{"formula": "alpha-Al2O3", "sg": "R-3c, #167", "case": "yttrium–yttrium defect pair (Y_Al–Y_Al), charge +1, spin 1/2, about C1 symmetry, nucleus: Al with 6 O at 1.85 to 1.97 Å, 1.88 Å from the atom with the most spin", "xc": "r2SCAN on HSE06 geometries", "aluminum-27 nuclear quadrupole coupling eQV_zz/h [MHz]": 1.65, "net spin within the atom's Voronoi cell [electrons]": -0.005}
{"formula": "wurtzite AlN", "sg": "P63mc", "case": "O on N's site next to Sc on Al's site, charge 0, spin 1/2, about C1 symmetry, nucleus: Al with 4 N at 1.87 to 1.90 Å, 5.28 Å from the atom with the most spin", "xc": "DD-PBE0 on HSE06 geometries", "aluminum-27 nuclear quadrupole coupling eQV_zz/h [MHz]": 2.01, "net spin within the atom's Voronoi cell [electrons]": 0.010}
{"formula": "HfZrO4", "sg": "Pc, #7", "case": "aluminum–tungsten defect pair (Al_Zr–W_Hf), polar orthorhombic phase, Hf and Zr in alternate (001) planes, charge 0, spin 1/2, about C1 symmetry, nucleus: Al with 5 O at 1.81 to 2.06 Å, part of the defect, 3.86 Å from the atom with the most spin", "xc": "HSE06", "aluminum-27 nuclear quadrupole coupling eQV_zz/h [MHz]": 6.93, "asymmetry parameter η": 0.72, "net spin within the atom's Voronoi cell [electrons]": 0.000}